{"formula": "Na2H2ClF3", "sg": "Pm", "xc": "G0W0+BSE", "electron–hole binding energy of the lowest direct excitonic state [eV]": 1.509, "optical gap (lowest bright exciton) [eV]": 7.510, "refractive index at λ = 589 nm from the Bethe–Salpeter equation": 1.414}